When the initial uptake of MoCl5 after the inhibitor 3-hexyne (100 Pa; a full layer wherever it stays) on bare Mo(110) versus methylated amorphous SiO$_{2}$ (SiOCH model) with 2.8 Si-CH$_{3}$ per nm² and 1.4 OH per nm² (precursor pressure of 10 Pa) is calculated with transition-state theory on rev-vdW-DF2//r2SCAN+rVV10 (no better than guessing on published processes) (remark: this method missed its lab check on sticking probabilities; first steps on ideal surfaces, not a film's selectivity; one patch of a glass that a learned potential made; the limits are for a further step that takes 1 s or no time; the slab may have a lower form; this approach missed its lab check on selectivity; uptake on Mo(110) is rough), the lower limit of log10 of the uptake-rate ratio Mo(110)/SiOCH at 250 °C is 1.2, the lower limit of log10 of the uptake-rate ratio Mo(110)/SiOCH at 400 °C is -2.0, the lower limit of log10 of the uptake-rate ratio Mo(110)/SiOCH at 550 °C is -4.1, the upper limit of log10(R_Mo(110)/R_SiOCH) for uptake at 250 °C is 4.1, the upper limit of log10(R_Mo(110)/R_SiOCH) for uptake at 400 °C is 3.5 and the upper limit of log10(R_Mo(110)/R_SiOCH) for uptake at 550 °C is 3.0.